At the r2SCAN+rVV10 level, the (001) face of SrSnP (strontium tin phosphide) (P4/nmm, no. 129) (top layer SrP, then Sn) shows a specific surface energy of 0.51 J m⁻².
According to r2SCAN with HSE06 band edges, a sulfur vacancy in MgZn2S3 (magnesium zinc sulfide) (Imm2, no. 44) (defect at 4d (0, 0.17, 0.26), synthesis conditions under which it forms most readily) has a ΔEf(q = +2) with the Fermi energy at the VBM of -1.52 eV, a ΔEf(q = +1) with the Fermi energy at the VBM of 0.68 eV, a ΔEf(q = 0) with the Fermi energy at the VBM of 2.28 eV, a ΔEf(q = -1) with the Fermi energy at the VBM of 5.55 eV and a ΔEf(q = -2) with the Fermi energy at the VBM of 9.04 eV.
At the hybrid DFT (HSE06) level, a nitrogen-for-oxygen substitution in HoAsO4 (I41/amd, no. 141) (remark: 4f levels left out) shows a transition level ε(3+/2+) measured from the VBM of 0.29 eV, a transition level ε(3+/2+) measured down from the CBM of 5.78 eV, a transition level ε(2+/1+) measured from the VBM of 1.12 eV, a transition level ε(2+/1+) measured down from the CBM of 4.95 eV, a transition level ε(1+/0) measured from the VBM of 1.48 eV and a transition level ε(1+/0) measured down from the CBM of 4.59 eV.
According to DFT (r2SCAN), the (111) face of beta1-Ni3Si (top layer Ni3Si, then Ni3Si) has a vacuum work function of 5.08 eV.
At the DFT (r2SCAN) level, the (0001) face of PrPdZn intermetallic (P-62m, no. 189) (top layer Pd2Zn3, then Pr3Pd) shows a vacuum work function of 4.00 eV.
According to DFT (r2SCAN), InGaN2 (I-42d) has an E_above_hull of 33 meV atom⁻¹, an E_coh of 4.05 eV atom⁻¹ and a mass per unit volume of 6.62 g/cm3.
At the DFT (r2SCAN) level, the (101) surface of NdFe2Si2 (I4/mmm) (ending in half a plane of Nd over Fe) shows a specific surface energy of 1.81 J m⁻².
At the r2SCAN with HSE06 band edges level, an aluminum-for-silicon substitution in γ-Y2Si2O7 (remark: further charges may be stable) shows a transition level ε(0/1-) measured from the VBM of 1.17 eV and a transition level ε(0/1-) measured down from the CBM of 5.56 eV.
According to r2SCAN with HSE06 band edges, interstitial H in AgIr(SO4)2 (C2/m) (in the growth that favours it most) (remark: further charges may be stable) has a formation energy (EF = Eg/2) of 2.22 eV.
At the r2SCAN with HSE06 band edges level, a calcium vacancy in CaIr2P2 (calcium iridium phosphide) (P3221, no. 154) (growth conditions giving the lowest defect formation energy) (remark: further charges may be stable) shows a ΔEf(q = -2) with the Fermi energy at the VBM of 1.72 eV.
According to DFT (r2SCAN), a neutral Ba vacancy in BaLu2O4 (Pnma) (Ba-rich) has a ΔEf without atomic relaxation of 8.85 eV and a ΔM_net of 0.0 μ_B.
At the r2SCAN with HSE06 band edges level, a chlorine-for-oxygen substitution in ScAlO3 perovskite (Pnma, no. 62) (4c site (0.46, 0.25, 0.62)) (remark: further charges may be stable) shows a transition level ε(1+/0) measured from the VBM of 5.64 eV and a transition level ε(1+/0) measured down from the CBM of 0.94 eV.